## (CO2)2(SO3) (P21)
r2SCAN+rVV10 results
mass per unit volume: 2.00 g/cm^3
energy relative to competing phases: 30 meV per atom
cohesive energy (E_coh): 5.11 eV per atom

## LaRuGe (P4/nmm)
r2SCAN results
mass per unit volume: 7.80 g/cm^3
energy relative to competing phases: -23 meV per atom
cohesive energy (E_coh): 5.45 eV per atom
DOS at the Fermi level: 0.81 per eV per atom

## Mg2FeTi3N6 (Pmma)
r2SCAN results
mass per unit volume: 4.08 g/cm^3
cohesive energy (E_coh): 5.58 eV per atom
DOS at the Fermi level: 0.098 per eV per atom

## tetragonal Cd8Cu16PbSi7Te32 (P-42m, tetragonal)
HSEsol results
mass per unit volume: 6.02 g/cm^3
energy relative to competing phases: 10 meV per atom

## fluorite-type NiSi2
r2SCAN results
mass per unit volume: 4.88 g/cm^3
energy relative to competing phases: -27 meV per atom
DOS at the Fermi level: 0.27 per eV per atom
expt.: density 4.83 g/cm³

## monoclinic TiCu2O3 (C2/m, monoclinic)
r2SCAN+U results
mass per unit volume: 5.36 g/cm^3
energy relative to competing phases: 79 meV per atom

## orthorhombic PtIrCo2 (Cmcm, orthorhombic)
r2SCAN results
mass per unit volume: 16.07 g/cm^3
energy relative to competing phases: 39 meV per atom
cohesive energy (E_coh): 5.59 eV per atom
DOS at the Fermi level: 0.46 per eV per atom

## tetragonal Ta52SiSe26 (P4, tetragonal)
r2SCAN+D4 results
mass per unit volume: 11.95 g/cm^3
energy relative to competing phases: 55 meV per atom
DOS at the Fermi level: 0.54 per eV per atom

## hexagonal NiCo2Sb3 (P6_3/mcm, hexagonal)
r2SCAN results
mass per unit volume: 8.94 g/cm^3
energy relative to competing phases: 47 meV per atom
cohesive energy (E_coh): 3.70 eV per atom
DOS at the Fermi level: 0.44 per eV per atom

## PtIn (C2/m)
r2SCAN results
mass per unit volume: 13.23 g/cm^3
energy relative to competing phases: 43 meV per atom
cohesive energy (E_coh): 4.62 eV per atom
DOS at the Fermi level: 0.31 per eV per atom

## CrAu4Al (Pmmm)
r2SCAN results
mass per unit volume: 14.44 g/cm^3
energy relative to competing phases: 35 meV per atom
cohesive energy (E_coh): 3.65 eV per atom
DOS at the Fermi level: 0.36 per eV per atom

## monoclinic Cd2Rh5SiB2 (P2/m, monoclinic), NM calculation
r2SCAN results
mass per unit volume: 9.88 g/cm^3
cohesive energy (E_coh): 5.04 eV per atom
DOS at the Fermi level: 0.36 per eV per atom

## trigonal Sr9O8S (P-3m1, trigonal)
r2SCAN results
mass per unit volume: 4.82 g/cm^3
energy relative to competing phases: 46 meV per atom
cohesive energy (E_coh): 5.20 eV per atom

## orthorhombic InHF2 (Pnma, orthorhombic)
r2SCAN+rVV10 results
mass per unit volume: 4.44 g/cm^3
energy relative to competing phases: 115 meV per atom
cohesive energy (E_coh): 3.45 eV per atom

## LaCu13 (Fm-3c)
r2SCAN results
mass per unit volume: 8.51 g/cm^3
energy relative to competing phases: -20 meV per atom
cohesive energy (E_coh): 3.97 eV per atom
DOS at the Fermi level: 0.31 per eV per atom

## hexagonal NbAs (P-6m2, hexagonal)
r2SCAN results
mass per unit volume: 7.92 g/cm^3
energy relative to competing phases: 6 meV per atom
cohesive energy (E_coh): 5.44 eV per atom
DOS at the Fermi level: 0.18 per eV per atom
expt.: NbAs (tetragonal, I41md): density 7.93 g/cm³

## monoclinic RhSiAsP (P2_1, monoclinic)
r2SCAN results
mass per unit volume: 5.86 g/cm^3
energy relative to competing phases: 48 meV per atom
cohesive energy (E_coh): 4.62 eV per atom

## spinel CdLu2S4
r2SCAN results
mass per unit volume: 5.78 g/cm^3
energy relative to competing phases: -23 meV per atom
cohesive energy (E_coh): 4.97 eV per atom
expt.: density 5.91 g/cm³ (spinel, X-ray density)

## monoclinic W2Zr5Y4C8 (C2/m, monoclinic)
r2SCAN results
mass per unit volume: 6.78 g/cm^3
cohesive energy (E_coh): 7.04 eV per atom
DOS at the Fermi level: 0.368 per eV per atom

## Co4GeAs3 (Pm)
r2SCAN results
mass per unit volume: 8.51 g/cm^3
energy relative to competing phases: 3 meV per atom
cohesive energy (E_coh): 4.11 eV per atom
DOS at the Fermi level: 0.36 per eV per atom

## tetragonal Ir2Fe5Mn (P4/mmm, tetragonal)
r2SCAN results
mass per unit volume: 11.64 g/cm^3
energy relative to competing phases: 52 meV per atom
cohesive energy (E_coh): 5.26 eV per atom
DOS at the Fermi level: 0.60 per eV per atom

## trigonal PdAgTe4 (P-3m1, trigonal)
optB86b-vdW results
mass per unit volume: 7.91 g/cm^3
energy relative to competing phases: 26 meV per atom
DOS at the Fermi level: 0.68 per eV per atom

## monoclinic Sr24As28Te27 (Pm, monoclinic)
r2SCAN+rVV10 results
mass per unit volume: 4.98 g/cm^3
energy relative to competing phases: 32 meV per atom
cohesive energy (E_coh): 3.74 eV per atom

## orthorhombic AlGaO3 (Pnma, orthorhombic)
r2SCAN+rVV10 results
mass per unit volume: 4.84 g/cm^3
cohesive energy (E_coh): 5.79 eV per atom